near-interfacial V_O in an amorphous HfO2/InGaZn4O7 bilayer, both layers amorphous, 6.7 Å into the amorphous InGaZn4O7 from interface 1, total charge 0, reaction: the O vacancy + H2 → 2 H on its cations by HISS + transition-state theory with a kT/h prefactor (remark: one path at one site in one model; not checked against measurements) → log10 of the zero-point-corrected forward rate per second (at 125 °C) -4.6, log10 of the zero-point-corrected forward rate per second (at 400 °C) 2.8, log10 of the zero-point-corrected reverse rate per second (at 125 °C) 4.0, log10 of the zero-point-corrected reverse rate per second (at 400 °C) 7.9
acetone adsorbed on amorphous SiO2 with 2.1 OSiMe3 and 2.1 OH per nm², coverage 0.69 per nm², reacted: C4H9O (with CH3 from the surface, on Si) by r2SCAN+rVV10 (remark: not checked against measurements; one small patch, and a learned potential made the glass; the surface is metastable, as it has a lower form; other products may be lower) → reactive adsorption energy from the gas (negative if exothermic) -1.66 eV
4H-CSi (space group P63mc), O-on-C substitution adjacent to the Si vacancy, 4H polytype, charge -1, spin 1/2, on the hexagonal site of C and the quasi-cubic site of Si, about C1 symmetry, nucleus: Si with 4 C at 1.83 to 1.91 Å, 1.83 Å from the atom with the most spin by PBEsol on HSE06 geometries → net spin on the atom (in its Voronoi cell) 0.007 electrons
the gas-phase reaction ReF3 → ReF2 + F by a collision-limit estimate on CCSD(T)//PBE0-D3(BJ) (remark: not checked against measurements) → log10 of an upper bound on the high-pressure rate constant in s⁻¹ (200 °C) -30.2, log10 of an upper bound on the high-pressure rate constant in s⁻¹ (300 °C) -22.0, log10 of an upper bound on the high-pressure rate constant in s⁻¹ (400 °C) -16.3